Calculated properties

Task: estimate the PET-OMat-S (machine-learned potential) result for CaTi₂Ir₂ (I4/mmm, no. 139).
Answer: lowest optical phonon at the zone centre (negative if imaginary) 108.1 cm⁻¹

Task: estimate the PET-OMat-S (machine-learned potential) result for Nb₆RhGa (Pm3̄, no. 200).
Answer: shear modulus (Hill average) 65.13 GPa, Young's modulus (Hill average) 173.0 GPa, elastic constant C11 296.6 GPa, elastic constant C12 103.7 GPa, elastic constant C44 49.84 GPa and Poisson's ratio (Hill average) 0.328

Q: What does PET-OMat-S (machine-learned potential) give for NiPtAg₂O₄ (P2/m, no. 10) (under uniaxial strain of -3% in the [010] direction)?
A: The energy relative to the unstrained cell is 6.394 meV/atom and the uniaxial stress, positive in tension is -5.266 GPa.

Task: estimate the DFT (PBEsol) result for Sc₂SeS₂ (Pm, no. 6).
Answer: volume 22.1 Å³/atom